When the (11-20) surface of CdHg3Te4 [R3m] (4.6 Å film) is calculated with r²SCAN, the E_vac − E_VBM is 5.30 eV.
We ran HISS+SOC on a PbSe5Sr4(100) slab [I4/m, tetragonal] (d_slab = 9.8 Å) and found that its E_vac − E_VBM is 4.73 eV.
When an AgCl3Mg(010) slab [P2_1/m, monoclinic] (d_slab = 13.0 Å) is calculated with r²SCAN, the E_vac − E_VBM is 6.73 eV.
When a sheet of CrGaSe3 [P2_1/m, monoclinic] (thickness of 2 layers) is calculated with HISS, the E_vac − E_VBM is 6.26 eV.